DFT results

| compound | symmetry | functional | volume [Å³/atom] |
|---|---|---|---|
| Mg2CuAs2O8 | P-1, triclinic | DFT-r2SCAN | 11.9 |
| Al4CN2O | I-42m, tetragonal | HSE12s | 10.6 |